Simulation summary

Task: estimate the r²SCAN+rVV10 result for HfTaTe6 (Pm, no. 6).
Answer: ω_p (maximum over directions) 6.98 eV and in-plane averaged ω_p 5.15 eV

Q: What does DFT-PBEsol give for NiAs-type PtBi?
A: The ω_ln is 7.9 meV, the defect-free London length λ_L is 34 nm, the ξ_clean is 1720 nm and the twice the first moment of the Eliashberg function α²F(ω) is 42 meV².

Task: estimate the DFT (r2SCAN) result for Ga6Ge2SiS3 (I-42d, no. 122).
Answer: static dielectric constant ε_0 15

Q: What does DFT (r2SCAN) give for CsRbPd2Te4 (C222_1, no. 20)?
A: The mass density is 5.24 g/cc, the energy above the lowest-energy combination of other phases is 33 meV per atom and the cohesive energy E_c is 3.07 eV per atom.

Task: estimate the hybrid DFT (HSE06) result for Rb2LiYF6 (Fm-3m, no. 225).
Answer: static dielectric constant ε_0 10

Q: What does r²SCAN+rVV10 give for BaCd2Ge2 (I4/mmm, no. 139)?
A: The flat-surface solar absorptance is 48 % and the plasmonic quality factor −ε_1/ε_2 at 800 nm is 0.00.

Task: estimate the DFT (r2SCAN) result for LuCuCd2Se4 (P3m1, no. 156) (temperature: 300, carriers: electrons, doping: 19).
Answer: second-best-axis μ_n at 300 K computed with AMSET 276 cm² V⁻¹ s⁻¹, fraction of electron scattering due to polar phonons in the pure crystal at 300 K 98 %, inverse electron lifetime due to polar phonons in the impurity-free crystal at 300 K 39.2 per ps, AMSET n-type conductivity at 300 K for n = 10¹⁹ cm⁻³ 525 S/cm, electron deformation potential 3.9 eV and ε_∞ (AMSET input) 7.4

Q: What does r²SCAN, of the electrons alone give for ZnBe2Br6 (Pmm2, no. 25)?
A: The refractive index anisotropy (Δn) is 0.086 and the real part of the refractive index is 1.841.

Task: estimate the r²SCAN+rVV10 with independent particles and HSE06's gap, at 589 nm result for NaInSe2 (R-3m).
Answer: optical birefringence at λ = 589 nm (provided ħω is below the direct bandgap) 0.194 and n at 589 nm (for ħω < direct E_g) 2.81

Q: What does r²SCAN+rVV10 give for Li11Si6As5Te22 (C2, no. 5)?
A: The calculated bandgap energy is 1.1 eV.

Q: What does DFT (r2SCAN) give for Li5NiN2 (Pmmm, no. 47)?
A: The ΔH_f is -0.4 eV per atom.

Task: estimate the DFT (r2SCAN) result for Li5P (P6/mmm).
Answer: volume per atom 14 Å³/atom

Task: estimate the HSE06, on the structure from r²SCAN result for Na3PO4 (Pnma, no. 62).
Answer: ion-clamped dielectric constant from the HSE06 hybrid functional 2.19

Q: What does r²SCAN+D4 give for Si4OCl4 (Amm2)?
A: The volume per atom is 26 Å³/atom.

Q: What does hybrid DFT (HSE06) give for Na4ZrTe4 (Pnma)?
A: The calculated direct band gap is 2.71 eV.

Task: estimate the DFT (r2SCAN) result for NaPtB (Pbam, no. 55).
Answer: calculated bandgap energy 0.0 eV